DFT results

We ran r²SCAN on VMn (space group Pm-3m, No. 221) and found that its shear modulus is 83 GPa and its Young's modulus is 189 GPa.
We ran the RPA on a second structure type (on r2SCAN's orbitals) on AgBr (space group F-43m) (type: rock salt) and found that its relative energy of the rock-salt form by the RPA is -50 meV per atom and its absolute RPA energy difference from the rock-salt form is 50 meV per atom.
When Mg4V3O7 (space group R-3, No. 148) is calculated with HSE06, the computed band gap is 3.1 eV.
When WMo6Re2C9 (space group P-6m2, No. 187) is calculated with r²SCAN, the bulk modulus is 383 GPa.
We ran r²SCAN on Y2Zr2O7 (space group Amm2) and found that its computed band gap is 3.6 eV.
We ran optB86b-vdW on SbCl4F (space group I4/m) and found that its formation energy is -1.1 eV per atom.
When Pd8Pb (space group I4/mmm, No. 139) is calculated with r²SCAN, the density is 12.43 g/cm³, the energy above competing phases is 5 meV/atom, the cohesive energy is 4.09 eV/atom and the states at Fermi level is 1.13 per eV per atom.
When V6SnSb (space group Pm-3, No. 200) is calculated with r²SCAN, the formation energy is -0.2 eV per atom.